TiMoN2 in P-3m1, (10-10) surface, 7.4 Å film
functional: LDA
remark: doubtful: it includes the strain energy of another functional's geometry
surface formation energy: 2.49 J/m2

orthorhombic dimolybdenum carbide(001) surface, 7.8 Å slab
functional: PET-OMAD-S (machine-learned potential)
surface formation energy: 3.37 J/m2